Computed values

crystal & space group & case & functional & shortest Na–P separation, defect charge -2 [Å] & displacement of Na from the lattice site in charge state -2 [Å] \\
\hline
Ga3AlP4 & P-43m, cubic & Na substituting for Ga, an ordered alloy & DD-RSH-CAM & 2.55 & 0.02 \\